Simulation summary

Crystal & Case & Functional & Remark & Effective coordination number (ECN) of bismuth & Maximum displacement of bismuth atoms from their ideal sites [Å] & Average bond length at the K sites [Å] & d$_{min}$ of K bonds [Å] & Effective coordination number (ECN) of potassium & Maximum displacement of potassium atoms from their ideal sites [Å] \\
\hline
CaTiO$_{3}$ perovskite with combined Bi_Ca and K_Ca substitution (1 and 1 per 8 f.u.) & lowest-energy configuration found, zero stress, space group Pmm2 & r2SCAN+rVV10 & not checked against measurements; functionals give different space groups & 6 & 0.48 & 2.769 & 2.570 & 11.4 & 0.11 \\